First-principles data

V(Ni)⁰ (site 2 of 4) in Ni3PdN (Cm) (cell size N_atoms = 30) was studied in DFT-PBEsol (remark: doubtful: the average over energy may be far from the value at the Fermi level itself, and can even change the other way), where its electronic density of states near the Fermi level (within about 0.4 eV) equals 1.033 states/eV per atom.
Within RPA@r2SCAN, GaAl3Mg2O8 (R-3m) is found to have an alloy formation enthalpy from the Fd-3m parent compounds MgAl2O4 and MgGa2O4 of 7.881 meV atom⁻¹.